Al4C5Zr2 in R-3m by hybrid DFT (HSE06) → density of states within about 0.4 eV of the Fermi level 0.118 states/eV per atom
CoNi5Rh4 in C2/m by PET-OMat-S (machine-learned potential) → bulk modulus 186 GPa
(110)-oriented AlAu4Y5 surface in P4/mmm, film thickness 7.5 Å by hybrid DFT (HSE06) → calculated band gap 0.0 eV
(0001)-oriented AlSiTa surface in P3_212, film thickness 6.7 Å by DFT (r2SCAN) → calculated band gap 0.0 eV
MnSbTe in P3m1 by DFT (LDA) → density of states within about 0.2 eV of the Fermi level 0.557 states/eV per atom, mean Fermi velocity 5.522 10⁵ m/s, spin polarisation near the Fermi level -7.12 %, largest spin moment on one atom 2.855 μB
CrMnSe4 in P2/m by DFT (r2SCAN) → density of states within about 0.2 eV of the Fermi level 0.327 states/eV per atom, spin polarisation near the Fermi level 49.43 %, largest spin moment on one atom 3.362 μB
(010)-oriented Rh6ScZr5 surface in Cmmm, film thickness 20.7 Å by DFT (r2SCAN) → density of states within about 0.2 eV of the Fermi level 0.743 states/eV per atom
(100)-oriented CFeLaN surface in P4/nmm, film thickness 7.2 Å by DFT (r2SCAN) → surface energy 1.8 J/m2
I3Sc, Ti_{Sc} in a sheet, 1 in every 8 substituted by AM05 (remark: doubtful: it includes the strain energy of another functional's geometry) → substitution energy 2.2 eV
HfIr2Y in P4/mmm by vdW-DF2 → volume 20 Å³/atom
(11-20)-oriented Mn3N surface in P-6m2, film thickness 6.4 Å by hybrid DFT (HSE06) → density of states within about 0.2 eV of the Fermi level 0.284 states/eV per atom, spin polarisation near the Fermi level 7.20 %
(010)-oriented O4VW surface in Pbcn, film thickness 11.0 Å by DFT (r2SCAN) (remark: not the ground state) → surface energy 1.4 J/m2
In2Ga3Al3As8 in R3m, C substituting for As (site 5 of 8), 12.5% C by hybrid DFT (HSE06) (remark: doubtful: the run may have ended in a false, metastable or unconverged electronic or spin state) → calculated widest gap near the Fermi level 0.717 eV
KNa2LaCl6 in R3, neutral Cl vacancy (site 2 of 2), 30-atom cell, from the pure elements by hybrid DFT (HSE06) (remark: doubtful: it includes the strain energy of another functional's geometry) → formation energy 4.5 eV
BaGa2GeIn in C2 by DFT (r2SCAN) → density of states within about 0.4 eV of the Fermi level 0.311 states/eV per atom
Ge2LaNbO8 in I-4, Y_{La}, 1 in every 4 substituted by DSH → calculated widest gap near the Fermi level 5.194 eV, calculated gap between filled and empty levels 5.194 eV
Se6VZr2, Zr_{V}[0] in a sheet, supercell size: 36 atoms by DFT-PBEsol → work function 5.5 eV
HfTi2Si2 in P4/mbm by MACE-MPA-0 (machine-learned potential) → formation energy -0.8 eV/atom
MgS7SeZn7 in P3m1, V_{Zn}[0] (site 2 of 7), supercell size: 48 atoms by DFT (LDA) (remark: doubtful: the moment doesn't fit the electron count, so bands are partly filled on this k-mesh) → calculated widest gap near the Fermi level 1.518 eV, calculated gap between filled and empty levels 0.000 eV
HgSe2Te, Sb_{Se} in a sheet, 1 in every 24 substituted by DFT (LDA) (remark: doubtful) → ionization energy 5.5 eV
BNbO4 in F-43m by DFT (LDA) (remark: doubtful) → mean electron effective mass 2.64 m_e
perovskite CrInO3 by hybrid DFT (HSE06) (remark: not the ground state) → net magnetic moment 0.6 μB/atom
InPd4Sc2Y in R-3m, Sc_{Y}[0], supercell size: 32 atoms by DFT-PBEsol → density of states within about 0.4 eV of the Fermi level 0.596 states/eV per atom
Cd6S5Se in P2/m, P_{S} (site 3 of 3), 1 in every 10 substituted by hybrid DFT (HSE06) → calculated gap between filled and empty levels 0.000 eV
(010)-oriented Al2AsGa2Sb3 surface in Cm, film thickness 6.4 Å by hybrid DFT (HSE06) → calculated smallest direct gap 0.825 eV
(010)-oriented CGe9 surface in Cm, film thickness 7.7 Å by hybrid DFT (HSE06) → calculated smallest direct gap 0.570 eV
Mo3SeTe7V in P3m1, Sb_{Te} (site 6 of 7), 1 in every 21 substituted by BEEF-vdW → net spin moment of the cell 3.978 μB, largest spin moment on one atom 1.232 μB
(11-20)-oriented O6SbTeTl surface in P312, film thickness 5.3 Å by hybrid DFT (HSE06) → calculated smallest direct gap 3.903 eV
AsCuO4 in C2/c, V_{Cu}[0], supercell size: 36 atoms by DFT-PBEsol → net spin moment of the cell 2.997 μB, largest spin moment on one atom 0.557 μB
HfSSe3Sn, V_{Se}[0] (site 2 of 3) in a sheet, 24-atom cell, chemical potentials of the pure elements by hybrid DFT (HSE06) → formation energy 1.1 eV
Co7Nb2 in C2/m by HSE03 → density of states within about 0.2 eV of the Fermi level 0.455 states/eV per atom, spin polarisation near the Fermi level -2.24 %, largest spin moment on one atom 1.947 μB
Nb3SiN in Cmcm, (110) surface, 9.4 Å film by r2SCAN+rVV10+SOC → density of states within about 0.2 eV of the Fermi level 0.555 states/eV per atom